Relaxed structures from a DFT study of CHOH adsorbed on Ru(0001) precovered with 1.9 chd per nm²

They can include metastable forms and reference structures, such as a clean host or a free molecule. Learned potentials proposed many of the starting structures, and made any amorphous part.

A slab (C19H26ORu100), relaxed in rev-vdW-DF2 with the first 50 atoms held:
146
Lattice="13.5531 0 0 -6.7765 11.7373 0 0 0 22.5" pbc="T T F"
Ru 0 1.565 6
Ru 2.711 1.565 6
Ru 5.421 1.565 6
Ru 8.132 1.565 6
Ru 10.842 1.565 6
Ru -1.355 3.912 6
Ru 1.355 3.912 6
Ru 4.066 3.912 6
Ru 6.777 3.912 6
Ru 9.487 3.912 6
Ru -2.711 6.26 6
Ru 0 6.26 6
Ru 2.711 6.26 6
Ru 5.421 6.26 6
Ru 8.132 6.26 6
Ru -4.066 8.607 6
Ru -1.355 8.607 6
Ru 1.355 8.607 6
Ru 4.066 8.607 6
Ru 6.776 8.607 6
Ru -5.421 10.955 6
Ru -2.711 10.955 6
Ru 0 10.955 6
Ru 2.711 10.955 6
Ru 5.421 10.955 6
Ru 1.355 0.782 8.138
Ru 4.066 0.782 8.138
Ru 6.777 0.782 8.138
Ru 9.487 0.782 8.138
Ru 12.198 0.782 8.138
Ru 0 3.13 8.138
Ru 2.711 3.13 8.138
Ru 5.421 3.13 8.138
Ru 8.132 3.13 8.138
Ru 10.843 3.13 8.138
Ru -1.355 5.477 8.138
Ru 1.355 5.477 8.138
Ru 4.066 5.477 8.138
Ru 6.777 5.477 8.138
Ru 9.487 5.477 8.138
Ru -2.711 7.825 8.138
Ru 0 7.825 8.138
Ru 2.711 7.825 8.138
Ru 5.421 7.825 8.138
Ru 8.132 7.825 8.138
Ru -4.066 10.172 8.138
Ru -1.355 10.172 8.138
Ru 1.355 10.172 8.138
Ru 4.066 10.172 8.138
Ru 6.777 10.172 8.138
Ru 5.411 10.958 10.247
Ru 0.02 1.552 10.29
Ru 2.703 1.559 10.282
Ru 5.431 1.557 10.276
Ru 8.134 1.562 10.253
Ru 10.845 1.574 10.292
Ru -1.349 3.913 10.281
Ru 1.351 3.912 10.252
Ru 4.073 3.921 10.277
Ru 6.781 3.91 10.252
Ru 9.48 3.916 10.254
Ru -2.711 6.249 10.261
Ru 0.004 6.259 10.267
Ru 2.715 6.255 10.262
Ru 5.42 6.25 10.267
Ru 8.133 6.254 10.261
Ru -4.06 8.605 10.277
Ru -1.351 8.613 10.257
Ru 1.357 8.618 10.291
Ru 4.064 8.61 10.272
Ru 6.77 8.621 10.302
Ru -5.423 10.943 10.268
Ru 2.696 10.946 10.292
Ru -2.711 10.951 10.274
Ru -0.004 10.964 10.263
Ru 4.088 0.833 12.306
Ru 9.488 0.803 12.326
Ru 12.188 0.799 12.325
Ru 0.036 3.131 12.321
Ru 5.415 3.116 12.313
Ru 10.841 3.142 12.328
Ru 2.725 3.15 12.33
Ru 8.125 3.165 12.314
Ru 1.421 5.462 12.328
Ru -2.721 7.801 12.349
Ru 0.037 7.768 12.31
Ru 2.696 7.814 12.328
Ru 5.399 7.826 12.344
Ru 8.113 7.811 12.309
Ru -1.363 10.149 12.34
Ru 4.064 10.154 12.319
Ru 1.411 0.785 12.439
Ru -1.329 5.449 12.398
Ru 4.052 5.438 12.445
Ru 6.765 5.443 12.415
Ru 9.423 5.511 12.381
Ru 1.345 10.133 12.444
Ru -4.008 10.178 12.351
Ru 6.775 0.833 12.48
Ru 6.741 10.161 12.467
C 5.448 5.736 13.959
H 12.036 0.977 14.242
H 9.664 0.915 14.252
C -0.023 10.465 14.331
C -5.027 11.123 14.323
H 10.799 3.497 14.391
C 9.546 6.299 14.43
C -2.86 7.256 14.435
H -3.984 10.735 14.448
C 6.404 0.139 14.513
C -1.55 6.632 14.47
O 5.456 7.14 14.475
H -0.845 9.73 14.489
C 7.447 10.155 14.51
C 1.527 0.785 14.612
C 7.438 1.122 14.597
C -1.376 5.213 14.58
C 1.329 10.028 14.614
C 6.097 10.625 14.573
H 8.599 6.815 14.684
H -0.678 7.268 14.692
H 5.429 5.064 14.836
H 4.551 7.312 14.819
H 5.393 0.375 14.857
H 2.413 1.363 14.897
H -0.37 4.895 14.879
H 1.438 8.976 14.905
H 7.699 9.152 14.867
H 5.362 9.896 14.928
C 12.603 0.325 14.992
C 8.838 0.702 15.011
H 7.13 2.111 14.952
H -2.963 8.196 14.999
C -2.507 4.347 15.104
C 0.294 1.101 15.43
H 0.089 2.184 15.405
H 8.888 4.448 15.38
C 9.759 5.124 15.393
H 3.218 10.655 15.447
C 2.164 10.977 15.447
H 11.862 0.316 15.814
H 9.176 1.367 15.829
H -2.168 3.812 16.012
H 9.834 5.54 16.421
H 0.509 0.841 16.488
H 1.812 10.907 16.497

A slab (C19H26ORu100), relaxed in rev-vdW-DF2 with the first 50 atoms held:
146
Lattice="13.5531 0 0 -6.7765 11.7373 0 0 0 22.5" pbc="T T F"
Ru 0 1.565 6
Ru 2.711 1.565 6
Ru 5.421 1.565 6
Ru 8.132 1.565 6
Ru 10.842 1.565 6
Ru -1.355 3.912 6
Ru 1.355 3.912 6
Ru 4.066 3.912 6
Ru 6.777 3.912 6
Ru 9.487 3.912 6
Ru -2.711 6.26 6
Ru 0 6.26 6
Ru 2.711 6.26 6
Ru 5.421 6.26 6
Ru 8.132 6.26 6
Ru -4.066 8.607 6
Ru -1.355 8.607 6
Ru 1.355 8.607 6
Ru 4.066 8.607 6
Ru 6.776 8.607 6
Ru -5.421 10.955 6
Ru -2.711 10.955 6
Ru 0 10.955 6
Ru 2.711 10.955 6
Ru 5.421 10.955 6
Ru 1.355 0.782 8.138
Ru 4.066 0.782 8.138
Ru 6.777 0.782 8.138
Ru 9.487 0.782 8.138
Ru 12.198 0.782 8.138
Ru 0 3.13 8.138
Ru 2.711 3.13 8.138
Ru 5.421 3.13 8.138
Ru 8.132 3.13 8.138
Ru 10.843 3.13 8.138
Ru -1.355 5.477 8.138
Ru 1.355 5.477 8.138
Ru 4.066 5.477 8.138
Ru 6.777 5.477 8.138
Ru 9.487 5.477 8.138
Ru -2.711 7.825 8.138
Ru 0 7.825 8.138
Ru 2.711 7.825 8.138
Ru 5.421 7.825 8.138
Ru 8.132 7.825 8.138
Ru -4.066 10.172 8.138
Ru -1.355 10.172 8.138
Ru 1.355 10.172 8.138
Ru 4.066 10.172 8.138
Ru 6.777 10.172 8.138
Ru 8.129 1.567 10.248
Ru 0.02 1.552 10.274
Ru 2.709 1.564 10.281
Ru 5.431 1.573 10.273
Ru 10.845 1.571 10.285
Ru -1.363 3.903 10.251
Ru 1.355 3.917 10.254
Ru 4.069 3.911 10.261
Ru 6.781 3.915 10.253
Ru 9.499 3.917 10.258
Ru -2.709 6.249 10.281
Ru 2.709 6.249 10.286
Ru -0.015 6.256 10.279
Ru 5.413 6.258 10.271
Ru 8.139 6.271 10.279
Ru -4.075 8.616 10.268
Ru -1.351 8.608 10.279
Ru 1.351 8.618 10.281
Ru 4.067 8.618 10.254
Ru 6.777 8.62 10.283
Ru -5.419 10.943 10.262
Ru -2.71 10.948 10.27
Ru 2.696 10.941 10.29
Ru -0.003 10.964 10.259
Ru 5.414 10.95 10.255
Ru 4.098 0.789 12.295
Ru 9.492 0.81 12.315
Ru 12.194 0.79 12.315
Ru 0.058 3.128 12.305
Ru 8.128 3.134 12.319
Ru 10.848 3.145 12.331
Ru 1.339 5.494 12.329
Ru 6.781 5.525 12.343
Ru 0.033 7.779 12.312
Ru 2.725 7.799 12.333
Ru 5.399 7.793 12.326
Ru 8.086 7.806 12.314
Ru -2.7 7.851 12.322
Ru 4.066 10.138 12.32
Ru -4.011 10.189 12.347
Ru -1.357 10.158 12.337
Ru 1.408 0.792 12.443
Ru 2.671 3.128 12.392
Ru 5.442 3.129 12.435
Ru -1.328 5.447 12.441
Ru 4.057 5.555 12.421
Ru 1.348 10.129 12.446
Ru 6.778 0.834 12.486
Ru 9.475 5.539 12.464
Ru 6.738 10.153 12.472
H 6.791 3.962 13.422
C 4.045 3.929 13.636
H 9.666 0.903 14.241
H 12.02 0.937 14.233
H -2.747 8.117 14.225
C 0.007 10.433 14.339
C -5.007 11.16 14.339
C -2.342 4.468 14.383
C 6.42 0.102 14.516
C 9.827 4.896 14.528
H -0.805 9.689 14.491
C 7.482 10.174 14.513
H -3.962 10.79 14.472
C 1.52 0.817 14.62
C 7.443 1.092 14.611
H 11.422 3.392 14.55
C -1.269 5.412 14.61
C 9.514 6.29 14.58
C 1.362 10.005 14.616
C 6.124 10.614 14.584
H 9.087 4.154 14.842
H 5.408 0.332 14.867
H 2.391 1.416 14.91
H -0.311 4.969 14.904
H 8.505 6.535 14.925
H 1.481 8.953 14.901
H 7.757 9.174 14.862
H 5.402 9.871 14.938
C 12.602 0.31 14.993
C 8.849 0.683 15.01
H 7.123 2.069 14.981
O 4.015 3.912 15.001
C -2.963 7.282 14.983
H 3.529 4.71 15.302
C 0.277 1.114 15.428
H 0.052 2.194 15.397
C -1.641 6.643 15.411
H -0.826 7.387 15.367
H 3.253 10.644 15.426
C 2.198 10.958 15.441
H 11.86 0.294 15.814
H 9.19 1.349 15.826
H -3.358 7.912 15.804
H 0.493 0.866 16.489
H -1.735 6.339 16.474
H 1.86 10.88 16.496

A slab (C19H26ORu100), relaxed in rev-vdW-DF2 with the first 50 atoms held:
146
Lattice="13.5531 0 0 -6.7765 11.7373 0 0 0 22.5" pbc="T T F"
Ru 0 1.565 6
Ru 2.711 1.565 6
Ru 5.421 1.565 6
Ru 8.132 1.565 6
Ru 10.842 1.565 6
Ru -1.355 3.912 6
Ru 1.355 3.912 6
Ru 4.066 3.912 6
Ru 6.777 3.912 6
Ru 9.487 3.912 6
Ru -2.711 6.26 6
Ru 0 6.26 6
Ru 2.711 6.26 6
Ru 5.421 6.26 6
Ru 8.132 6.26 6
Ru -4.066 8.607 6
Ru -1.355 8.607 6
Ru 1.355 8.607 6
Ru 4.066 8.607 6
Ru 6.776 8.607 6
Ru -5.421 10.955 6
Ru -2.711 10.955 6
Ru 0 10.955 6
Ru 2.711 10.955 6
Ru 5.421 10.955 6
Ru 1.355 0.782 8.138
Ru 4.066 0.782 8.138
Ru 6.777 0.782 8.138
Ru 9.487 0.782 8.138
Ru 12.198 0.782 8.138
Ru 0 3.13 8.138
Ru 2.711 3.13 8.138
Ru 5.421 3.13 8.138
Ru 8.132 3.13 8.138
Ru 10.843 3.13 8.138
Ru -1.355 5.477 8.138
Ru 1.355 5.477 8.138
Ru 4.066 5.477 8.138
Ru 6.777 5.477 8.138
Ru 9.487 5.477 8.138
Ru -2.711 7.825 8.138
Ru 0 7.825 8.138
Ru 2.711 7.825 8.138
Ru 5.421 7.825 8.138
Ru 8.132 7.825 8.138
Ru -4.066 10.172 8.138
Ru -1.355 10.172 8.138
Ru 1.355 10.172 8.138
Ru 4.066 10.172 8.138
Ru 6.777 10.172 8.138
Ru 2.707 1.557 10.243
Ru -1.352 8.597 10.249
Ru 6.769 8.609 10.245
Ru 0.002 1.572 10.29
Ru 5.409 1.568 10.282
Ru 8.129 1.559 10.253
Ru 10.854 1.574 10.259
Ru -1.356 3.908 10.273
Ru 1.356 3.913 10.281
Ru 4.067 3.917 10.262
Ru 6.767 3.904 10.276
Ru 9.489 3.899 10.296
Ru -2.713 6.254 10.27
Ru -0.006 6.254 10.292
Ru 2.72 6.261 10.278
Ru 5.418 6.267 10.259
Ru 8.131 6.274 10.285
Ru -4.063 8.611 10.261
Ru 1.352 8.613 10.26
Ru 4.071 8.611 10.275
Ru -2.722 10.949 10.286
Ru 0.007 10.944 10.284
Ru 2.708 10.944 10.264
Ru -5.422 10.952 10.274
Ru 5.42 10.956 10.276
Ru 1.33 0.812 12.331
Ru 4.076 0.775 12.316
Ru 6.755 0.77 12.311
Ru 12.245 0.754 12.329
Ru 8.142 3.11 12.341
Ru 1.355 5.527 12.326
Ru 6.77 5.482 12.327
Ru 9.46 5.466 12.34
Ru -0.003 7.809 12.329
Ru 2.701 7.834 12.331
Ru 5.432 7.81 12.316
Ru -1.36 10.167 12.331
Ru 6.783 10.188 12.318
Ru 9.477 0.768 12.352
Ru 0.056 3.091 12.414
Ru 2.71 3.145 12.382
Ru 5.449 3.129 12.399
Ru -1.337 5.545 12.409
Ru 4.022 5.501 12.378
Ru -2.712 7.759 12.376
Ru 8.152 7.822 12.374
Ru -4.066 10.202 12.402
Ru 1.319 10.207 12.382
Ru 4.091 10.152 12.398
Ru 10.819 3.103 12.457
H 9.445 3.834 13.481
C -1.33 3.917 13.63
C 9.34 0.178 14.437
H 6.565 5.31 14.363
C 8.783 7.965 14.449
H 2.709 8.159 14.399
H -1.62 10.01 14.357
C 1.428 10.948 14.443
C 4.365 2.762 14.491
C 3.198 3.621 14.455
C 3.497 5.083 14.457
C -3.355 7.49 14.458
C -4.928 9.406 14.485
C 3.879 11.309 14.481
C 5.7 3.28 14.573
C 4.066 9.894 14.584
C -3.81 10.302 14.575
H 11.514 0.229 14.693
H 4.212 1.696 14.716
H 2.594 5.664 14.723
H -3.303 6.419 14.725
H 7.628 9.81 14.718
H 0.479 11.463 14.695
H 6.464 2.551 14.866
H 5.074 9.578 14.879
H -4.07 11.321 14.888
H 9.233 1.133 14.97
H 2.314 3.257 14.999
O -1.325 3.983 14.993
H 8.027 7.383 14.995
C 5.939 4.69 15.082
C 2.946 9.011 15.108
C -2.47 9.797 15.083
H -0.571 4.546 15.268
C 4.652 5.453 15.395
H 4.841 6.539 15.374
H -1.435 7.913 15.398
C -2.465 8.302 15.403
H 0.795 9.084 15.392
C 1.654 9.774 15.402
H 6.595 4.65 15.972
H 3.293 8.48 16.015
H -2.167 10.386 15.969
H 4.343 5.197 16.431
H -2.859 8.171 16.433
H 1.727 10.189 16.43

A slab (C19H26ORu100), relaxed in rev-vdW-DF2 with the first 50 atoms held:
146
Lattice="13.5531 0 0 -6.7765 11.7373 0 0 0 22.5" pbc="T T F"
Ru 0 1.565 6
Ru 2.711 1.565 6
Ru 5.421 1.565 6
Ru 8.132 1.565 6
Ru 10.842 1.565 6
Ru -1.355 3.912 6
Ru 1.355 3.912 6
Ru 4.066 3.912 6
Ru 6.777 3.912 6
Ru 9.487 3.912 6
Ru -2.711 6.26 6
Ru 0 6.26 6
Ru 2.711 6.26 6
Ru 5.421 6.26 6
Ru 8.132 6.26 6
Ru -4.066 8.607 6
Ru -1.355 8.607 6
Ru 1.355 8.607 6
Ru 4.066 8.607 6
Ru 6.776 8.607 6
Ru -5.421 10.955 6
Ru -2.711 10.955 6
Ru 0 10.955 6
Ru 2.711 10.955 6
Ru 5.421 10.955 6
Ru 1.355 0.782 8.138
Ru 4.066 0.782 8.138
Ru 6.777 0.782 8.138
Ru 9.487 0.782 8.138
Ru 12.198 0.782 8.138
Ru 0 3.13 8.138
Ru 2.711 3.13 8.138
Ru 5.421 3.13 8.138
Ru 8.132 3.13 8.138
Ru 10.843 3.13 8.138
Ru -1.355 5.477 8.138
Ru 1.355 5.477 8.138
Ru 4.066 5.477 8.138
Ru 6.777 5.477 8.138
Ru 9.487 5.477 8.138
Ru -2.711 7.825 8.138
Ru 0 7.825 8.138
Ru 2.711 7.825 8.138
Ru 5.421 7.825 8.138
Ru 8.132 7.825 8.138
Ru -4.066 10.172 8.138
Ru -1.355 10.172 8.138
Ru 1.355 10.172 8.138
Ru 4.066 10.172 8.138
Ru 6.777 10.172 8.138
Ru 1.352 3.916 10.249
Ru 6.784 3.918 10.245
Ru 5.414 10.956 10.248
Ru 0.022 1.555 10.279
Ru 2.704 1.559 10.282
Ru 5.433 1.558 10.274
Ru 8.134 1.568 10.253
Ru 10.845 1.571 10.284
Ru -1.358 3.907 10.26
Ru 4.072 3.922 10.272
Ru 9.493 3.92 10.26
Ru -2.708 6.247 10.282
Ru 5.419 6.25 10.267
Ru -0.008 6.253 10.283
Ru 2.715 6.257 10.264
Ru 8.134 6.264 10.264
Ru -4.073 8.616 10.27
Ru -1.35 8.607 10.28
Ru 1.351 8.615 10.284
Ru 4.062 8.613 10.271
Ru 6.777 8.618 10.298
Ru -5.419 10.945 10.262
Ru 2.697 10.947 10.292
Ru -2.709 10.956 10.274
Ru -0.004 10.963 10.26
Ru 4.092 0.838 12.305
Ru 9.493 0.809 12.319
Ru 12.192 0.796 12.315
Ru 0.054 3.131 12.309
Ru 5.418 3.121 12.309
Ru 10.862 3.139 12.335
Ru 2.728 3.155 12.329
Ru 8.117 3.151 12.304
Ru 1.405 5.47 12.332
Ru -2.696 7.848 12.321
Ru 0.032 7.771 12.319
Ru 2.696 7.817 12.326
Ru 5.401 7.827 12.341
Ru 8.127 7.819 12.307
Ru -1.357 10.15 12.343
Ru -4.015 10.183 12.347
Ru 4.065 10.155 12.317
Ru 1.406 0.792 12.439
Ru 4.055 5.44 12.446
Ru -1.332 5.458 12.438
Ru 6.747 5.452 12.396
Ru 1.348 10.133 12.443
Ru 6.782 0.842 12.486
Ru 9.444 5.532 12.468
Ru 6.746 10.161 12.464
C 5.45 5.733 13.963
H 9.682 0.909 14.25
H 12.028 0.932 14.245
H -2.76 8.121 14.229
C -0.025 10.498 14.335
C -5.008 11.144 14.325
C -2.42 4.481 14.376
C 6.415 0.172 14.518
H 11.33 3.396 14.523
C 9.755 4.922 14.531
O 5.459 7.141 14.475
H -0.854 9.77 14.484
C 7.48 10.16 14.503
H -3.961 10.774 14.456
C 1.522 0.803 14.611
C 7.46 1.146 14.595
C -1.331 5.402 14.611
C 9.463 6.324 14.576
C 1.32 10.042 14.615
C 6.123 10.606 14.577
H 9.006 4.19 14.849
H 5.426 5.065 14.842
H 4.552 7.316 14.808
H 7.747 9.155 14.848
H 5.406 0.419 14.865
H 2.398 1.396 14.895
H -0.379 4.941 14.903
H 8.456 6.585 14.916
H 1.413 8.988 14.903
H 5.402 9.864 14.933
C 12.607 0.3 15
C 8.855 0.708 15.011
H 7.162 2.136 14.954
C -2.996 7.294 14.987
C 0.286 1.098 15.432
H 0.063 2.178 15.408
C -1.686 6.633 15.419
H -0.861 7.365 15.381
H 3.217 10.647 15.443
C 2.167 10.981 15.447
H 11.87 0.278 15.825
H 9.201 1.368 15.831
H -3.384 7.931 15.806
H 0.509 0.844 16.49
H -1.788 6.325 16.48
H 1.817 10.914 16.498
